Calculated properties

- (100) tetragonal AsO₈Pr₂V surface in I4̄m2, tetragonal: the study of adsorption in HSE06+D4 (starting from r2SCAN's structures) adsorption energy ΔE_H calculated with HSE06+D4 -0.27 eV
- (211) orthorhombic Cu₃La₂Pd surface in Pmma, orthorhombic: the study of adsorption in HSE06+D4 (starting from r2SCAN's structures) adsorption energy ΔE_H calculated with HSE06+D4 -0.727 eV, CO adsorption energy (HSE06+D4) -1.26 eV, E_ads(H) − E_ads(CO) (HSE06+D4) 0.53 eV
- (0001) C40 Si₂Ta surface in P6₂22, hexagonal: the study of adsorption in HSE06+D4 (starting from r2SCAN's structures) adsorption energy ΔE_H calculated with HSE06+D4 -0.503 eV
- (110) tetragonal Ga₂SiTe surface in I4̄2d, tetragonal: the study of adsorption in HSE06+D4 (starting from r2SCAN+rVV10's structures) adsorption energy ΔE_H calculated with HSE06+D4 -0.22 eV